First-principles data

DFT-HSE06 predicts that low-density amorphous InGaZnO4 (4.75 g/cm³) containing one interstitial O2 molecule (at a site beside a void where it rests at charge 0 as a triplet O2 molecule, with O bonded to no metal, and O bonded to Zn at 2.49 Å) (remark: a learned potential made the glass; not checked against measurements, and a related check on crystals missed; one site in one model) has a transition level below conduction band (0/-2) of 0.18 eV, a transition level below conduction band (0/-1) of 0.58 eV and a transition level below conduction band (-1/-2) of -0.23 eV.